Computed values

Crystal; Space group; Case; Method; Remark; Result; measured
Ca6HfSe2S6; Fm-3m; -; TPSS; -; ΔE_f -2.1 eV per atom; -
VSe; P63/mmc; +2% uniaxial strain along [0001]; r²SCAN; not the ground state; mean transverse strain ε_trans -0.540 %; -
strontium magnesium oxide Sr5MgO6; C2/m, No. 12; -; r²SCAN; without LO-TO splitting; maximum zone-center phonon frequency (no LO-TO splitting) 464 cm⁻¹; -
ordered In0.75Ga0.25Te0.25Se0.5S0.25; Cm, No. 8; -; HSE06+D3(BJ); -; CBM effective mass 0.16 m0; -
Pd-In compound Pd2In3; P-3m1, No. 164; -; TM; -; mean atomic volume 20 Å³ per atom; -
Ta-Cu-Zn compound TaCuZn2; P4/mmm, No. 123; -; GGA-PBEsol; -; incompressibility 155 GPa; -
2H-YCuO2; P63/mmc, No. 194; +0.8% uniaxial strain along [0001]; DD-RSH-CAM; -; calculated E_g 5.1 eV; unstrained YCuO2 (phase not stated): optical gap 3.5 eV
Mg3Zn3S5Se; P3m1, No. 156; -; GGA-PBEsol; -; "C13 41.45 GPa; C33 114.5 GPa; C44 17.75 GPa; Poisson's ratio from the Hill-averaged bulk and shear moduli 0.341; polycrystalline longitudinal sound velocity 5.373 km/s; transverse acoustic velocity v_T in polycrystalline form 2.638 km/s"; -
ordered K0.5Na0.5CuTe; C2/m, No. 12; -; DFT-LDA; -; calculated E_g 0.4 eV; -
Sc-Pt-Sn compound ScPtSn; F-43m, No. 216; -; HSE; doubtful: it includes the strain energy of another functional's geometry; ΔE_f -1.2 eV per atom; -
ordered Sc0.25Ga0.25Al0.5N; Cmmm, No. 65; at 8 GPa; r²SCAN; without LO-TO splitting; maximum zone-center phonon frequency (no LO-TO splitting) 793 cm⁻¹; -
Hf2TaSe4Te2; P3m1, No. 156; +1% uniaxial strain along [1-100], other dimensions held; HSEsol+SOC; -; near-Fermi-level density of states (DOS, window half-width ≈ 0.2 eV) 0.307 states/eV per atom; -
alpha-GeTe; -; +1.5% shear strain between [0001] and [1-100]; r²SCAN; -; lowest zone-center optical phonon frequency (negative if imaginary) 104.7 cm⁻¹; -
fluorite-type CoSi2; -; -; MS-B86bl; -; near-Fermi-level density of states (DOS, window half-width ≈ 0.4 eV) 0.311 states/eV per atom; -
CuRh2Pt; I-4m2; -; r²SCAN; -; "product of resistivity and electron mean free path in the ab plane 8.817 10⁻¹⁶ Ω m²; out-of-plane (c-axis) ρλ product 15.70 10⁻¹⁶ Ω m²"; -
Ti-Ag-Al compound TiAg2Al3; Pm, No. 6; -; GGA-PBEsol; -; "polycrystalline longitudinal sound velocity 5.360 km/s; transverse acoustic velocity v_T in polycrystalline form 2.773 km/s; Debye characteristic temperature from elastic data 366.4 K"; -
hafnium ruthenium copper silicide HfRuCuSi2; I-4m2, No. 119; +2.25% biaxial strain in the (001) plane; MACE-MPA-0 (machine-learned potential); without LO-TO splitting; maximum zone-center phonon frequency (no LO-TO splitting) 463 cm⁻¹; -
ordered Mg0.6Zn0.4S0.8Te0.2; P1, No. 1; -; AM05; -; mean atomic volume 23 Å³ per atom; -
V-Ru-Cu compound VRuCu2; P4/mmm, No. 123; -; GGA-PBEsol; -; incompressibility 222 GPa; -
ordered Hf0.5Zr1.5SnN; P3m1, No. 156; -; HSE; -; near-Fermi-level density of states (DOS, window half-width ≈ 0.2 eV) 0.344 states/eV per atom; -
K2MgSiTe4; I-4; -; WC; -; calculated E_g (direct) 1.526 eV; -
Al3BAs4; R3m; -; DFT-LDA; -; calculated E_g (direct) 0.455 eV; -
RbInC2O6; R-3; -; mBEEF; doubtful; hole effective mass (harmonic mean over directions) 4.326 m0; -
Cd2Be3S3Se2; Imm2, No. 44; -; r²SCAN; without LO-TO splitting; maximum zone-center phonon frequency (no LO-TO splitting) 573 cm⁻¹; -